1. Cu, (001) film, about 11 Å thick, with Ni for the outermost Cu: DFT-LDA total magnetic moment per atom 0.12 μB/atom
2. TiMoCo6 (P-6m2, No. 187), neutral interstitial H atom, periodic cell with 24 atoms: r²SCAN+rVV10 mean density of states in a window of roughly ±0.4 eV centred on EF 0.830 states/eV per atom